Computed values

BaZrO3 (No. 140), under +4.5% shear between [110] and [001] by PBEsol → elastic strain energy 7.334 meV per atom, shear stress 3.714 GPa
MgHfRuAu (No. 216) by BEEF-vdW → DOS within ~0.2 eV of E_F 0.594 states/eV per atom, mean Fermi speed 5.128 10⁵ m/s
Ba2SrMg (Cmmm) by HSE06 → volume per atom 52.3 Å3/atom
D022 VNi3 (No. 139), +0.75% biaxial strain parallel to (001) by HSE06 (remark: without LO-TO splitting) → highest optical phonon frequency at Γ 278 cm^-1